First-principles data

| Compound | System | Functional | Remark | Result |
|---|---|---|---|---|
| β-Si₃N₄(0001) (NH₂: 6.0/nm², NH: 6.0/nm²) | reaction N-Zr(NH2)2(NMe2)* + NH3 → N-Zr(NH2)3* + HNMe2 (co-reactant's ligand exchange; following N-H* + Zr(NMe2)4 → N-Zr(NMe2)3* + HNMe2 and then N-Zr(NMe2)3* + NH3 → N-Zr(NH2)(NMe2)2* + HNMe2 and then N-Zr(NH2)(NMe2)2* + NH3 → N-Zr(NH2)2(NMe2)* + HNMe2; the grafted Zr is bonded to one N, one NH and one NH2 of the surface), 1.50 nm² cell | r²SCAN+rVV10 | charges from the smooth valence density | Bader atomic charge on the reacting Zr centre at the saddle point 2.49 e; Bader atomic charge on the reacting H centre at the saddle point 0.49 e |
| hydroxylated HfO₂(001) of the monoclinic phase, with 7.6 bridging OH groups per nm² | reaction O-Zr(NMe2)3* + H2O → O-Zr(NMe2)2(OH)* + HNMe2 (co-reactant's ligand exchange; following O-H* + Zr(NMe2)4 → O-Zr(NMe2)3* + HNMe2; the grafted Zr is bonded to two O and one OH of the surface), 1.06 nm² cell | r²SCAN+rVV10 | charges from the smooth valence density | Bader atomic charge on the reacting Zr centre at the saddle point 2.59 e; Bader atomic charge on the reacting N centre at the saddle point -1.29 e; Bader atomic charge on the reacting O centre at the saddle point -1.32 e; Bader atomic charge on the reacting H centre at the saddle point 0.62 e |